Computed values

Formula, Case, Method, Remark, Result
"acetic acid adsorbed on hydroxylated MgO(111), with 13.1 bridging OH per nm²", molecularly adsorbed at 1.09 per nm², r²SCAN+rVV10, -, minimum H···O distance of the O–H···O hydrogen bonds donated by the adsorbate 1.37 Å; largest adsorption-induced change in O-H bond length 0.126 Å; largest adsorption-induced change in C-O bond length -0.044 Å; largest adsorption-induced change in C-C bond length 0.010 Å
WOCl4 adsorbed on TiN(111) with a full monolayer of NH at the next N lattice sites, molecularly adsorbed at 1.08 per nm², r²SCAN+rVV10, an idealized termination, shortest donor-H-to-acceptor distance in N-H···Cl hydrogen bonds from the surface 2.47 Å; largest adsorption-induced change in W-Cl bond length 0.075 Å; largest adsorption-induced change in W-O bond length -0.004 Å